{"compound": "RuFeBr6", "space_group": "R3", "system": "sheet, 2-layer slab", "method": "LDA", "remark": "doubtful", "calculated bandgap energy [eV]": 0.0}
{"compound": "Cs2SnCl6", "space_group": "Fm-3m", "system": "(111) surface, 5.8 Å slab", "method": "HSEsol", "calculated bandgap energy [eV]": 4.3, "expt.": "bulk Cs2SnCl6 (vacancy-ordered double perovskite, Fm-3m): band gap = 3.9 eV"}